Simulation summary

crystal  symmetry  case  method  energy of formation [eV/atom]
LaIr₃Si₂  Cccm  -  DFT (r2SCAN)  -1.0
Mg₂NiAl  C2/m  -  DFT (r2SCAN)  -0.2
NaSrBi₆  Fm-3m  -  r2SCAN+rVV10  -0.3
PbSnMo₂S₆  P1  -  r2SCAN+rVV10  -0.8
YCd  Cmcm  -  DFT (r2SCAN)  -0.3
ScMgTl  Cmmm  -  DFT (r2SCAN)  -0.2
Gd2CuSi  Fm-3m  -  DFT-PBE  -0.4
TlHgCl₃  Pnma  -  DFT (r2SCAN)  -1.0
Co₃B (tricobalt boride)  Pnma  -  DFT-PBE  -0.2
Mo₃CP  Cmcm  -  DFT (r2SCAN)  -0.3
ZrBr (zirconium(I) bromide)  P-6m2  -  DFT-PBE  -0.7
Dy₂GeTe  P6₃/mmc  spin-restricted  DFT-PBE  -1.2